compound & space group & case & theory & remark & result \\
\hline
RhNbSe2Te2 & No. 6 & selenium-site antimony (SbSe) (next to 2 Nb and 1 Rh), 1 in 8 & PET-OMat-S (machine-learned potential) & doubtful: it includes the strain energy of another functional's geometry & substitution energy 1.3 eV \\
(1 0 0) Sr2TiO3F2 surface & No. 129 & 5.6 Å film & HSE & - & surface energy 0.7 J/m² \\
(1 1 0) CuZnAs surface & No. 216 & 10.1 Å film & r²SCAN & - & surface energy 0.8 J/m² \\
ZrRuAl & No. 157 & aluminum-site tin (SnAl), 1 in 9 & r²SCAN & - & near-Fermi-level density of states (DOS, window half-width ≈ 0.4 eV) 0.631 states/eV per atom \\
BaGe2P2 & P42mc & Sr substituting for Ba (14-fold site), 1 in 8 & r²SCAN & - & calculated max. energy gap near E_F 0.845 eV; calculated HOMO-LUMO energy gap ΔE_HL 0.845 eV \\
HfNb3O8 & No. 166 & oxygen-site nitrogen (NO) (site 1 of 4), 4.17% N & GGA-PBEsol & - & unit cell dimension a 3.505 angstrom; unit-cell parameter c 34.77 angstrom; average distance from the dopant site to its 4 nearest neighbors 2.110 angstrom; volumetric strain based on volume per atom 0.779 % \\
MgTl2ZnF6 & No. 225 & zinc-site copper (CuZn), 1 in 4 & GGA-PBEsol & - & total spin magnetic moment of the cell 1 μ_B; largest atomic spin magnetic moment 0.760 μ_B \\
Co3AuSn2 & P-3m1 & - & LDA & - & net spin moment 0.2 Bohr magnetons per atom \\
Y2Pd3ZnSi4 & No. 115 & - & r²SCAN & - & near-Fermi-level density of states (DOS, window half-width ≈ 0.4 eV) 0.311 states/eV per atom \\
Sr2As3P3 & No. 8 & - & MACE-MPA-0 (machine-learned potential) & - & G_H 24.75 GPa; VRH Young's modulus 63.41 GPa; highest zone-center phonon frequency of the computed cell 280.2 cm^-1; E_mix (ref. SrP3 and SrAs3, both C2/m) 31.04 meV per atom; Hill-averaged Poisson ratio 0.281; v_L (polycrystal) 4.356 km s⁻¹ \\
MoAl3Cu2 & No. 44 & - & HSE & - & heat of formation -0.2 eV atom⁻¹ \\
Ga2SnBi2 & I4/mmm & - & HSE & doubtful: it includes the strain energy of another functional's geometry & heat of formation 0.2 eV atom⁻¹ \\
Ti3SiO & Cmcm & (110) surface, 9.0 Å film & GGA-PBEsol & - & near-Fermi-level density of states (DOS, window half-width ≈ 0.2 eV) 0.766 states/eV per atom \\
Mo2Se3Te & Pm & neutral Mo vacancy (next to 2 Mo, 5 Se and 1 Te), 24-atom cell, from the pure elements & PET-MAD-S 1.6 (machine-learned potential) & doubtful: it includes the strain energy of another functional's geometry & defect formation enthalpy ΔH_f 3.2 eV \\
(10-10) SrLa2Cu6 surface & No. 191 & 6.4 Å film & AM05 & - & near-Fermi-level density of states (DOS, window half-width ≈ 0.2 eV) 0.844 states/eV per atom \\
Pd5Ag2Bi & No. 12 & neutral palladium antisite on the bismuth site (PdBi), 32-atom cell & LDA & - & near-Fermi-level density of states (DOS, window half-width ≈ 0.4 eV) 0.743 states/eV per atom \\
(0 1 0) MgCdHgTe3 surface & No. 8 & 9.2 Å film & r²SCAN & - & valence band maximum below the vacuum level 5.6 eV \\
PtPd2Ag6 & No. 12 & silver-site gold (AuAg) (next to 8 Ag, 1 Pd and 3 Pt), 8.33% Au & GGA-PBEsol & - & near-Fermi-level density of states (DOS, window half-width ≈ 0.4 eV) 0.349 states/eV per atom \\
CaAg2SiSe4 & No. 23 & - & GGA-PBEsol & - & incompressibility 44 GPa \\
(0 0 1) potassium tetrafluoronickelate surface & No. 139 & 13.0 Å film & HSE & not the ground state; doubtful & CBM depth below vacuum 0.6 eV \\
MgZrNi2Bi2 & I-42d & (110) surface, 4.4 Å film & HSE12s & - & calculated direct gap E_g,dir 0.675 eV \\
KHI2 & I4/mcm & - & r2SCAN-L & - & calculated band gap E_g 4.0 eV \\
Rb2TeAt6 & I4/m & (101) surface, 20.2 Å film & HSEsol & - & valence band maximum below the vacuum level 5.9 eV \\
MgYCu & No. 189 & yttrium-site lutetium (LuY), 16.7% Lu & r2SCAN+SOC & - & near-Fermi-level density of states (DOS, window half-width ≈ 0.4 eV) 0.763 states/eV per atom \\
(1 0 0) HfWO4 surface & No. 129 & 7.1 Å film & vdW-DF-cx & doubtful: the cells may differ in a second way, such as a distortion that only some of them made, so their differences needn't come from the stated change & near-Fermi-level density of states (DOS, window half-width ≈ 0.2 eV) 0.292 states/eV per atom \\
(1 0 1) Fe5Co3Pd2 surface & No. 123 & 8.1 Å film & HSE & - & net spin moment 2.2 Bohr magnetons per atom \\
LiBaGaP2 & C2/m & (100) surface, 16.2 Å film & r2SCAN+D3(BJ)-ATM & - & valence band maximum below the vacuum level 3.3 eV \\
CrPd2Au & No. 123 & - & PBEsol+DMFT & - & maximum dynamically screened moment of a d shell in the paramagnetic state 4.302 μ_B; largest instantaneous d-shell moment m_inst 4.395 μ_B \\
PdNi5PtGe4 & No. 156 & germanium-site aluminum (AlGe) (8-fold site), 1 in 12 & r²SCAN & - & unit cell dimension a 3.928 angstrom; unit-cell parameter c 11.12 angstrom; average distance from the dopant site to its 8 nearest neighbors 2.550 angstrom; volumetric strain based on volume per atom -0.210 % \\
HgAl2Po4 & I-4 & neutral Hg vacancy, 35-atom cell, from the pure elements & r²SCAN & doubtful & defect formation enthalpy ΔH_f 1.4 eV \\
CsBeF3 & P212121 & (100) surface, 9.6 Å film & HISS+SOC & - & valence band maximum below the vacuum level 9.2 eV \\
L12 FePd3 & - & palladium-site calcium (CaPd), 1 in 24 & r²SCAN & doubtful & total spin magnetic moment of the cell 34.51 μ_B \\